First-principles data

crystal & space group & case & theory & remark & result \\
\hline
tetragonal Sc$_{4}$CON$_{2}$(101) slab & I4/mmm, No. 139 & terminated by a half-occupied layer of ScO over ScN & r2SCAN & - & surface energy 1.99 J/m2 \\
cubic Lu$_{2}$O$_{3}$ & Ia$\bar{3}$, No. 206 & neutral Lu-site vacancy (V$_{Lu}$), lattice site 24d, (x, y, z) = (0.28, 0, 0.25), μ_Lu at the Lu-rich limit & r2SCAN & - & formation energy 13.95 eV \\
Li3Sr3Ni4N4 & Immm & - & r2SCAN & - & computed band gap 0.00 eV \\
sinoite (Si$_{2}$N$_{2}$O) & - & O-on-N antisite (O$_{N}$) & HSE06 & some electrons of O_N(-3) may be the host's own; shallow levels aren't counted & lowest stable charge -3 e \\